First-principles data

optB86b-vdW run on Ag2O (silver oxide), film with its surfaces parallel to the (111) planes, ≈8 Å thick, O → Se substitution at the outermost O sites finished: calculated min. direct gap = 1.104 eV
DFT (PBE) run on CoNiSi2 (cobalt nickel silicide) (P21), (100) facet, film thickness 13.4 Å finished: E_surf = 1.8 J m⁻²
DFT (PBE) run on SnGe2 (tin germanide) (P3m1), neutral interstitial F (F_i), 24 atoms/cell finished: near-Fermi-level density of states (DOS, window half-width ≈ 0.4 eV) = 0.146 states/eV per atom
r²SCAN+SOC run on ZrTa4C5 (zirconium tantalum carbide) (C2/m), substitutional Mo on the Ta site (Mo_Ta) (site 2 of 2), 1 in every 12 substituted finished: near-Fermi-level density of states (DOS, window half-width ≈ 0.4 eV) = 0.267 states/eV per atom
revPBE run on Nb2AsP (Imm2) finished: near-Fermi-level density of states (DOS, window half-width ≈ 0.4 eV) = 0.276 states/eV per atom
DFT (PBE) run on K5SrCaP3 (potassium strontium calcium phosphide) (I-4m2) finished: compression modulus = 21 GPa
DFT (PBEsol) run on TiN (titanium nitride) (I4/mmm), neutral Ti vacancy (V_Ti), (001)-oriented, in-plane biaxial strain of +3.6%, supercell size 32 atoms finished: near-Fermi-level density of states (DOS, window half-width ≈ 0.4 eV) = 0.446 states/eV per atom
PET-OMAD-S (machine-learned potential) run on BiSbSe2Te (R3m), two-dimensional crystal, layer count 1 (remark: doubtful: it includes the strain energy of another functional's geometry) finished: E_f = -0.2 eV/atom